Calculated properties

Within DFT (PBE), gray As [R-3m] is found to have a highest zone-centre vibration of the computed cell of 245.4 cm⁻¹.
Within DFT (PBE), Ag2PbGeSe4 [I-4] (+1% [110] uniaxial strain) is found to have a volume of 29.8 Å³ per atom.
PbSnSeTe [P4/mmm] ((001) biaxial strain, ε = -3%) was studied in SCAN, where its energy relative to the unstrained cell equals 25.85 meV/atom and its mean in-plane stress, positive in tension equals -4.783 GPa.
Within rev-vdW-DF2, TiF2Cl2 [Cmmm] ((010) biaxial strain, ε = -0.5%) (remark: doubtful) is found to have a hole mass (harmonic mean over directions) of 1.498 m_e.
praseodymium chromium carbide (Pr2CrC2) [Pnma] was studied in DFT (PBE), where its volume equals 18.0 Å³ per atom.
Within DFT-LDA, TaV5CN5 [P3m1] (remark: doubtful: it includes the strain energy of another functional's geometry) is found to have an energy of formation of -1.20 eV per atom.
Within GFN1-xTB (tight binding), Sn3Ge4C [P3m1] (-1.5% biaxial strain in the (10-10) plane) is found to have an energy relative to the unstrained cell of 2.435 meV/atom and a mean in-plane stress, positive in tension of -1.232 GPa.
calcium bismuth tantalum oxide (Ca2BiTaO6) [Pmm2] was studied in DFT (PBE), where its hole mass (harmonic mean over directions) equals 1.137 m_e.
Within DFT (PBEsol), Zn2SeTe [P-4m2] is found to have a density of 5.575 g/cm³, a mean distance to the nearest neighbour of 2.507 Å, a lattice constant a of 4.149 Å, a lattice constant c of 5.836 Å and a mean distance from the Zn site to its 4 nearest neighbours of 2.538 Å.
Within DFT-LDA, LiGaSiO4 [C2/m] (under 12 GPa) is found to have a mean electron mass of 0.44 electron masses.
Within DFT (PBEsol), CsCl-type NdCd (ε_biax = +2% in the (110) plane, all other strains zero) is found to have a net moment of 1.90 μB per atom.
intermetallic NiCuAl2 [P4/mmm] was studied in EAM (force field) (remark: doubtful: it relaxed to a cell whose proportions differ from the given one's by over 8%), where its volume equals 14.3 Å³ per atom.